{"formula": "ordered Sn0.25Si0.75", "sg": "No. 164", "case": "under 4.5 GPa", "xc": "PET-OMat-S (machine-learned potential)", "direction-averaged lattice contribution to the thermal conductivity at 300 K [W/m·K]": 30.45, "lattice thermal conductivity perpendicular to the c axis at 300 K [W/m·K]": 34.50, "lattice thermal conductivity κL along c at 300 K [W/m·K]": 22.36, "κl,avg (300 K, no isotope scattering) [W/m·K]": 32.42}
{"formula": "TaNb5As2P4", "sg": "Imm2", "xc": "r2SCAN meta-GGA", "lattice parameter along the a axis [Å]": 3.373, "lattice constant b [Å]": 3.376, "unit cell dimension c [Å]": 34.71, "crystal density [g/cm³]": 7.724, "mean NN distance [Å]": 2.551, "shortest bond length from Nb to its first coordination sphere [Å]": 2.532}
{"formula": "Hf2SnS3Se3", "sg": "No. 156", "case": "+3% biaxial strain parallel to (0001), zero out-of-plane strain", "xc": "rVV10", "remark": "without LO-TO splitting", "top zone-centre optical mode [cm-1]": 304}
{"formula": "FrIrF6", "sg": "No. 148", "xc": "r2SCAN meta-GGA", "net spin moment [μB/atom]": 0.25}
{"formula": "Ba4SbICl4", "sg": "No. 8", "case": "uniaxial [010] strain of +1.5%, laterally clamped", "xc": "AM05", "computed lowest direct band-gap energy E_dir [eV]": 1.796}
{"formula": "La2Co2Al", "sg": "No. 71", "xc": "HSE06 hybrid DFT", "bulk modulus [GPa]": 72}
{"formula": "Na6Ga2As3P", "sg": "No. 8", "xc": "PET-OMat-S (machine-learned potential)", "formation energy from the elements [eV per atom]": -0.44}
{"formula": "YSeO3F", "sg": "No. 11", "xc": "HSE06 hybrid DFT", "computed bandgap [eV]": 5.62}
{"formula": "Y6P3TeSe2", "sg": "No. 12", "xc": "HSE06 hybrid DFT", "atomic volume [A^3/atom]": 24.1}
{"formula": "In2Al2N3Sb", "sg": "No. 8", "xc": "DFT (PBEsol)", "softest optical mode frequency at q = 0 (negative if unstable) [cm-1]": 73.85}
{"formula": "α-AuO2F6", "case": "under 4 GPa", "xc": "CHGNet 0.3.0+D3(BJ) (machine-learned potential)", "remark": "without LO-TO splitting", "top zone-centre optical mode [cm-1]": 1803}
{"formula": "Nb5VC6", "sg": "No. 164", "xc": "DFT (PBEsol)", "softest optical mode frequency at q = 0 (negative if unstable) [cm-1]": 106.2}
{"formula": "Li2CdSiSe4", "sg": "I-4", "xc": "PET-OMat-S (machine-learned potential)", "remark": "without LO-TO splitting", "top zone-centre optical mode [cm-1]": 396}
{"formula": "Rb2SrMgSb2", "sg": "P-4m2", "xc": "DFT (PBEsol)", "softest optical mode frequency at q = 0 (negative if unstable) [cm-1]": 52.09}
{"formula": "In5P3Sb2", "sg": "I-4m2", "xc": "PET-OMAD-S (machine-learned potential)", "C44 [GPa]": 30.24, "νH": 0.315, "theoretical Vickers hardness (Hv, empirical model) [GPa]": 3.427, "longitudinal sound speed in the polycrystalline material [km/s]": 4.000, "aggregate shear-wave velocity VS [km/s]": 2.079, "Debye characteristic temperature from elastic data [K]": 226.0}
{"formula": "epsilon-tetramanganese nitride", "case": "under 6 GPa", "xc": "mBEEF", "mean density of states in a window of roughly ±0.2 eV centred on EF [states/eV per atom]": 0.886, "spin polarization near EF [%]": -61.59, "largest local spin magnetic moment μ_spin [μB]": 3.883, "lab value": "Mn4N (perovskite type, Pm-3m) at ambient pressure: ordered moment 0.9 μB (for Mn, Mn(f) site, antiparallel to Mn(e))"}
{"formula": "Ba2Mn2FeCoP4", "sg": "C222", "case": "at 6 GPa", "xc": "HLE17", "mean density of states in a window of roughly ±0.2 eV centred on EF [states/eV per atom]": 0.654}
{"formula": "NaInO2 (sodium indate)", "sg": "No. 194", "xc": "MACE-MPA-0 (machine-learned potential)", "atomic volume [A^3/atom]": 13.1}
{"formula": "MgZnCd2Te4", "sg": "No. 8", "xc": "MACE-MPA-0 (machine-learned potential)", "atomic volume [A^3/atom]": 34.4}
{"formula": "VMoNi10", "sg": "No. 2", "xc": "HISS", "computed bandgap [eV]": 0.00}
{"formula": "HfZrSn2As2", "sg": "No. 99", "xc": "LAK", "atomic volume [A^3/atom]": 22.5}
{"formula": "Ga2Al2N3P", "sg": "No. 25", "xc": "DFT (PBEsol)", "mean density of states in a window of roughly ±0.2 eV centred on EF [states/eV per atom]": 0.042, "shear modulus (VRH average) [GPa]": 84.12, "Young's modulus E in the Hill approximation [GPa]": 212.9, "νH": 0.266, "theoretical Vickers hardness (Hv, empirical model) [GPa]": 12.70, "longitudinal sound speed in the polycrystalline material [km/s]": 7.807}
{"formula": "BeHgMgTe3", "sg": "No. 44", "xc": "r2SCAN meta-GGA", "remark": "without LO-TO splitting", "top zone-centre optical mode [cm-1]": 428}
{"formula": "YScCd", "sg": "No. 107", "xc": "r2SCAN meta-GGA", "atomic volume [A^3/atom]": 25.8}